At the r2SCAN+D3(BJ)-ATM level, the rhombohedral KO3Br (11-20) surface (R3m) (17.8-Å-thick slab) shows a calculated electronic band gap of 4.31 eV.
According to DFT-LDA, rhombohedral ZrSiC2 (R3m) has a reciprocal of the direction-averaged inverse hole effective mass of 0.727 m₀.
At the PBE+D3(BJ) level, a sheet of Zn2PBr (P3m1) (3 layers) shows an average distance from each atom to its closest neighbor of 2.367 Å, a thickness excluding van der Waals radii of 17.38 Å and an average interlayer spacing of 6.844 Å.
According to DFT-LDA, the point defect Ni_Mg in cubic MgIrAl2 (Fm-3m) (1-in-8 replacement) has a DOS within ~0.4 eV of EF of 0.302 states/eV per atom.
According to r²SCAN, the tetragonal PtCu2 (100) surface (I4/mmm) (4.1-Å-thick slab) (remark: doubtful: the cell's symmetry or starting geometry may have kept it from a lower structure) has an average distance from each atom to its closest neighbor of 2.487 Å, a slab thickness d between the centres of the outermost atoms of 3.342 Å and a minimum distance between any two atoms of 2.405 Å.
At the MACE-MPA-0+D3(BJ) (machine-learned potential) level, the point defect I_Cl (site 2 of 2) in rhombohedral ordered Cs0.5Rb0.5O3Cl (R3m) (1-in-6 replacement) shows a substitutional energy of -1.04 eV.
At the r²SCAN level, trigonal GaBN2 (P3m1) shows an a of 2.887 Å, a c lattice constant of 4.786 Å, a crystallographic density Dx of 5.219 g/cm3, an average distance from each atom to its closest neighbor of 1.653 Å and a minimum distance between any two atoms of 1.502 Å.
According to PBE+D3(BJ), SbTaS2Se2 (P-6m2) has an a of 3.488 Å and a c lattice constant of 12.42 Å.
According to GGA-PBEsol, the rhombohedral ZrNbCN (11-20) surface (R3m) (9.6-Å-thick slab) has a vacuum work function of 3.27 eV.
According to GGA-PBEsol, monoclinic ordered Ge0.2Si0.8 (C2) has a ΔEf of 0.01 eV per atom.
According to GGA-PBE, tetragonal AlB2P3 (I-4m2) has a calculated electronic band gap of 0.63 eV.
At the SCAN level, an atomically thin sheet of monoclinic SnPtSe4 (C2/m) (layer number N = 1) shows an EA of 4.66 eV.
At the MACE-MPA-0+D3(BJ) (machine-learned potential) level, trigonal ordered In0.5Ga0.5Se0.75Te0.25 (P3m1) shows a GH of 15.67 GPa, a Hill-averaged Young's modulus of 39.92 GPa, a stiffness matrix element C11 of 64.23 GPa, a stiffness matrix element C12 of 22.00 GPa, a stiffness matrix element C13 of 12.38 GPa and a stiffness matrix element C33 of 48.10 GPa.
At the DFT-LDA level, a (11-20)-oriented film of Al2CTe (film thickness ~7 Å, plane indexed on the ordered lattice, S replacing the outermost Te atoms) shows an IP of 5.14 eV.
According to PBE+D3(BJ), the neutral point defect V_W in hexagonal ordered W0.5Mo0.5Se2 (P-6m2) (24-atom host supercell) has an avg. 1NN radial relaxation around the defect (+ outward, − inward) of -0.037 Å and a largest displacement of a host atom of 0.053 Å.
According to GGA-PBEsol, LaTi3Si4 (Pm) has a DOS within ~0.4 eV of EF of 0.573 states/eV per atom.
At the SevenNet-0 (machine-learned potential) level, orthorhombic ordered Mg0.8Cd0.2O (Immm) shows a mean atomic volume of 10.5 Å3/atom.
At the PET-OMat-S (machine-learned potential) level, the point defect C_N (site 1 of 3) in orthorhombic ordered Hf0.25Ti1.75N (Amm2) (1-in-8 replacement) shows a substitutional energy of 1.94 eV.
According to PET-OMAD-S (machine-learned potential), the neutral point defect V_N (site 3 of 6) in monoclinic ordered W0.375Mo0.625N (Cm) (32-atom cell, μi = μi(pure element)) has a formation energy E_f of 2.18 eV.
According to r²SCAN, the neutral point defect Ga_Zn in spinel zinc gallate (Fd-3m) (28-atom cell, μi = μi(pure element)) has a formation energy E_f of 1.37 eV.
According to GGA-PBEsol, monoclinic Li4CuFeCl8 (C2/m) has a DOS within ~0.4 eV of EF of 0.296 states/eV per atom, a spin polarization P close to the Fermi level of -51.25 % and a largest local magnetic moment (spin contribution) of 3.603 μB.
At the AM05 level, monoclinic La3Al11 (C2/m) shows a DOS within ~0.4 eV of EF of 0.381 states/eV per atom.
According to GGA-PBEsol, Ag3NbS4 (P-43m) has an a of 5.928 Å, a crystallographic density Dx of 4.343 g/cm3, an average distance from each atom to its closest neighbor of 2.396 Å and a mean bond length at the S site for 4-fold coordination of 2.458 Å.
According to GGA-PBEsol, the point defect C_N (site 6 of 8) in monoclinic ordered In0.125Ga0.75Al0.125N (Pm) (x_C = 12.5%) has an a of 5.290 Å, a unit-cell edge length b of 3.193 Å, a c lattice constant of 11.30 Å, an average nearest-neighbor distance at the 4-coordinate dopant site of 1.994 Å and a volume change per atom of 1.755 %.